{"compound": "(110)-oriented tetragonal YMnAu4 surface", "space_group": "#123", "system": "10.0-Å-thick slab", "method": "hybrid DFT (HSE06)", "computed band gap [eV]": 0.00}
{"compound": "(110)-oriented tetragonal LaCu2SnSb surface", "space_group": "#129", "system": "6.6-Å-thick slab", "method": "DFT (PBEsol)", "computed band gap [eV]": 0.00}
{"compound": "Cu2HgSiS4", "space_group": "I-42m", "method": "hybrid DFT (HSE06)", "computed band gap [eV]": 1.67}
{"compound": "(11-20)-oriented rhombohedral KBiSeTe surface", "space_group": "#160", "system": "4.4-Å-thick slab", "method": "DFT (PBEsol)", "computed band gap [eV]": 1.76}
{"compound": "orthorhombic Ga5Ge", "space_group": "#65", "method": "vdW-DF3-opt2", "computed band gap [eV]": 0.00}
{"compound": "(111)-oriented cubic Ni6BSn2 surface", "space_group": "#225", "system": "17.4-Å-thick slab", "method": "vdW-DF3-opt1", "computed band gap [eV]": 0.00}
{"compound": "orthorhombic Ca2ZnO3", "space_group": "#36", "method": "DFT (PBEsol)", "computed band gap [eV]": 2.49}
{"compound": "(111)-oriented cubic Zr3Sn surface", "space_group": "#221", "system": "15.3-Å-thick slab", "method": "DFT (r2SCAN)", "computed band gap [eV]": 0.00, "measured": "bulk Zr3Sn (A15, Pm-3n): band gap = 0 eV (a metal, no gap)"}